{"compound": "SrSc₂O₂", "space_group": "No. 129", "method": "DFT (r2SCAN)", "net magnetization [μB/atom]": 0.00}
{"compound": "PdGaF₇", "space_group": "No. 20", "method": "r2SCAN+rVV10", "net magnetization [μB/atom]": 0.00}
{"compound": "In₄(C₄H₁₀S)F₁₂·H₂O", "space_group": "No. 1", "method": "DFT (r2SCAN)", "net magnetization [μB/atom]": 0.00}
{"compound": "Fe10V9O30", "space_group": "P1", "method": "r2SCAN+U", "net magnetization [μB/atom]": 0.71}
{"compound": "BaNi2O2", "space_group": "I41/amd", "method": "DFT (r2SCAN)", "net magnetization [μB/atom]": 0.40}
{"compound": "Y3Ge", "space_group": "Pnma", "method": "DFT (r2SCAN)", "remark": "the magnetic order is undecided", "net magnetization [μB/atom]": 0.28}
{"compound": "BaGe2NbN5", "space_group": "P21/c", "method": "r2SCAN+rVV10", "net magnetization [μB/atom]": 0.00}
{"compound": "PbMoO₄", "space_group": "No. 2", "method": "DFT (r2SCAN)", "net magnetization [μB/atom]": 0.00}
{"compound": "NiFe2O4", "space_group": "Pmma", "method": "r2SCAN+U", "net magnetization [μB/atom]": 0.00, "experiment": "NiFe2O4 (inverse spinel, Fd-3m): saturation moment per atom = 0.343 μB (0 K)"}
{"compound": "Ge₅OSe₄", "space_group": "No. 5", "method": "r2SCAN+rVV10", "net magnetization [μB/atom]": 0.00}
{"compound": "Sr2Ag2O3", "space_group": "I4/mmm", "method": "DFT (r2SCAN)", "net magnetization [μB/atom]": 0.00}
{"compound": "La₂VTe₅", "space_group": "No. 1", "method": "r2SCAN+rVV10", "remark": "the magnetic order is undecided", "net magnetization [μB/atom]": 0.21}
{"compound": "Mn₂ThO₆", "space_group": "No. 162", "method": "r2SCAN+U", "net magnetization [μB/atom]": 0.00}
{"compound": "alpha-quartz SiO₂", "method": "DFT (r2SCAN)", "net magnetization [μB/atom]": 0.00}
{"compound": "La₄As₃", "space_group": "No. 220", "method": "r2SCAN+rVV10", "net magnetization [μB/atom]": 0.00}
{"compound": "Ge₂ON₂", "space_group": "No. 62", "method": "DFT (r2SCAN)", "net magnetization [μB/atom]": 0.00}